We ran transition-state theory on HSE06-D3(BJ)//r²SCAN+rVV10 on the reaction O-H* + Hf(OtBu)4 → O-Hf(OtBu)3* + tBuOH (Hf(OtBu)4 = tetrakis(tert-butoxo)hafnium) at a full inhibitor layer of butylphosphonic acid (bound by BuPO3H2 + OH* → PC4H10O3* + H2O; 3.3 per nm²), less one molecule per cell, on a-HfO2 slab with 6.7 surface OH per nm² (1.19 nm² cell, gas at 10 Pa) (remark: not checked against measurements; a surface atom is drawn up, over an unknown barrier; an unconfirmed saddle; crowded by its periodic images; one patch of a glass that a learned potential made; the separated products may be too high; with estimated vibrations) and found that its log10(r_net / s⁻¹) per site at 150 °C, competing reactions neglected is -2.7, its log10(r_net / s⁻¹) per site at 250 °C, competing reactions neglected is -2.5 and its log10(r_net / s⁻¹) per site at 350 °C, competing reactions neglected is -2.4.